First-principles data

Calculations on N vacancy close to the GaN(1-100)/Si<sub>3</sub>N<sub>4</sub> interface (3.4 Å from interface 2 on the GaN side, site with 4 Ga neighbors) with HSE06 hybrid DFT (remark: one site in one model; this method missed its lab check) yield an isotropic Ga-69 hyperfine coupling of the atom with the most spin (charge state 0) of 1197.0 MHz. With HSE06 hybrid DFT, we obtain for a Ga dangling bond with N_3 back-bonding and an added Br, near the SiO<sub>2</sub>/GaN interface on the polar faces (interface 1 (SiO<sub>2</sub> on Ga-polar GaN(0001)), 0.7 Å into the GaN) (remark: one site in one model; the passivant doesn't stay bonded at the defect; the defect moves or rebonds away from this site; this method missed its lab check) an isotropic Ga-69 hyperfine coupling of the atom with the most spin (charge state -1) of 3641.0 MHz.